First-principles data

1. Cd2Hg4STe5 [P3m1]: SOGGA bulk modulus 45 GPa
2. intermetallic LaIrZn [#187]: rev-vdW-DF2 bulk modulus 96 GPa